Q: What does r2SCAN meta-GGA give for 3R-CuO2Y?
A: The bulk over shear modulus is 3.50, the longitudinal sound speed is 5.94 km/s, the transverse sound speed is 2.70 km/s, the mean sound speed is 3.04 km/s, the Debye temperature is 365 K and the minimum lattice thermal conductivity is 1.0 W/(m K).

Task: estimate the r2SCAN meta-GGA result for monoclinic Cu4PdZn (C2/m).
Answer: elastic constant (C11) 227 GPa, elastic constant (C12) 137 GPa, elastic constant (C13) 107 GPa, elastic constant (C22) 200 GPa, elastic constant (C23) 138 GPa and elastic constant (C33) 242 GPa

Q: What does r2SCAN meta-GGA give for orthorhombic AsMn4P3 (Pmm2)?
A: The electrons per atom (filled shells, Mn 3d) is 5.6, the band centre from the Fermi level (filled shells, Mn 3d) is -3.28 eV, the electrons per atom (filled shells, As 4s) is 1.7, the band centre from the Fermi level (filled shells, As 4s) is -11.86 eV, the electrons per atom (filled shells, As 4p) is 3.8 and the band centre from the Fermi level (filled shells, As 4p) is -4.10 eV.

Task: estimate the HSE06 hybrid DFT result for MgCoP4O12 (C2/c).
Answer: calculated least direct gap 4.97 eV

Q: What does r2SCAN meta-GGA give for rhombohedral La2Ni9Sc (R-3m)?
A: The mean Bader charge (La) is 1.13 e, the mean Bader charge (Sc) is 1.65 e and the mean Bader charge (Ni) is -0.43 e.

Q: What does r²SCAN+rVV10 give for C10H14N8O5 (Pmmn)?
A: The nearest neighbours (H–O) is 0.97 Å, the nearest neighbours (H–N) is 1.03 Å, the nearest neighbours (C–H) is 1.09 Å, the nearest neighbours (C–O) is 1.23 Å and the nearest neighbours (C–N) is 1.35 Å.

Q: What does r2SCAN meta-GGA give for tetragonal AsHfPt5 (P4/mmm)?
A: The unscreened plasma energy of free electrons is 2.77 eV, the least unscreened plasma energy over polarisations is 2.44 eV, the lowest plasmon is 21.13 eV, the sunlight absorbed by an opaque piece is 44 %, the daylight through a 10 nm film is 15 % and the width of hyperbolic range is 0.00 eV.

Q: What does r²SCAN+rVV10 give for La2IrS (R-3m)?
A: The absorption of a small sphere in water (400 to 700 nm) is 9.4 μm²/μm³ and the absorption of a small sphere in water (700 to 1350 nm) is 8.7 μm²/μm³.

Q: What does r²SCAN+rVV10 give for monoclinic Br2FY2 (C2/m)?
A: The mean electron mass is 1.70 electron masses.

Q: What does r²SCAN+rVV10 give for La6Ge2Te3S (C2/m)?
A: The absorption of a small sphere in water (400 to 700 nm) is 14 μm²/μm³ and the absorption of a small sphere in water (700 to 1350 nm) is 8.2 μm²/μm³.

Task: estimate the r2SCAN meta-GGA result for La2AgGa4Al3 (P-4m2).
Answer: mean Bader basin volume (La) 23.4 Å³, mean Bader basin volume (Ag) 22.0 Å³, mean Bader basin volume (Ga) 24.8 Å³ and mean Bader basin volume (Al) 12.6 Å³

Q: What does HSE06 hybrid DFT give for triclinic C20H16 (P-1)?
A: The calculated least direct gap is 3.71 eV and the calculated band gap with spin-orbit coupling is 3.71 eV.

Q: What does r2SCAN meta-GGA give for orthorhombic Mn5Nb6Ru (Immm)?
A: The states at the Fermi level is 0.32 per eV per atom.

Q: What does r²SCAN+U give for monoclinic Ca2FeO6Pd (P21/c)?
A: The nearest neighbours (Fe–O) is 1.91 Å, the nearest neighbours (Pd–O) is 1.99 Å and the nearest neighbours (Ca–O) is 2.31 Å.

Task: estimate the r2SCAN meta-GGA result for hexagonal chromium diboride (P63/mmc).
Answer: wavelength (dip in reflectance) 620 nm and reflectance (dip in reflectance) 44 %

Q: What does r²SCAN+rVV10 give for BaInBi2 (C2/c)?
A: The volume is 35.2 Å³ per atom.

Task: estimate the r²SCAN+U result for tetragonal MnO6Ra2Ta (I4/mmm).
Answer: energy of formation -2.97 eV per atom

Task: estimate the r2SCAN meta-GGA result for tetragonal BaCu5La4O12 (P4/m).
Answer: bulk over shear modulus 2.71, longitudinal sound speed 5.32 km/s, transverse sound speed 2.64 km/s, mean sound speed 2.97 km/s, Debye temperature 375 K and minimum lattice thermal conductivity 1.1 W/(m K)

Task: estimate the r2SCAN meta-GGA result for orthorhombic hafnium titanate (Cmmm).
Answer: electrons per atom (filled shells, Hf 5d) 1.6, band centre from the valence band top (filled shells, Hf 5d) -3.62 eV, electrons per atom (filled shells, Ti 3d) 1.9, band centre from the valence band top (filled shells, Ti 3d) -3.50 eV, electrons per atom (filled shells, O 2p) 4.9 and band centre from the valence band top (filled shells, O 2p) -2.61 eV

Task: estimate the r2SCAN meta-GGA result for monoclinic Ba5CmO6 (C2/m).
Answer: electrons per atom (filled shells, O 2p) 5.2 and band centre from the Fermi level (filled shells, O 2p) -4.24 eV

Task: estimate the r2SCAN meta-GGA result for monoclinic As2Ni8Si (C2/m).
Answer: reflectance (450 nm) 44 %, reflectance (550 nm) 54 %, reflectance (633 nm) 57 % and reflectance (650 nm) 58 %

Q: What does HSE06 hybrid DFT give for monoclinic GaO5PbPu (C2/c)?
A: The calculated band gap is 2.28 eV.

Q: What does r2SCAN meta-GGA give for cubic Cu3O12SrZr4 (Im-3)?
A: The energy of formation is -2.75 eV per atom.

Q: What does r2SCAN meta-GGA give for tetragonal Al2Co9Nb (P4/mmm)?
A: The energy of formation is -0.15 eV per atom.